With hybrid DFT (HSE06), we obtain for scheelite-type LaAsO4 (remark: without LO-TO splitting) a highest-frequency Γ mode without LO–TO splitting of 847 1/cm.
With hybrid DFT (HSE06), we obtain for Ba3Sc2O5F2 (space group I4/mmm) (remark: without LO-TO splitting) a highest-frequency Γ mode without LO–TO splitting of 705 1/cm.
Calculations on LaHfTaO6 (space group P312, #149) with DFT (r2SCAN) (remark: without LO-TO splitting) yield a highest-frequency Γ mode without LO–TO splitting of 740 1/cm.
Calculations on GdAlO3 perovskite (space group Pnma, #62) with DFT (r2SCAN) (remark: without LO-TO splitting) yield a highest-frequency Γ mode without LO–TO splitting of 748 1/cm.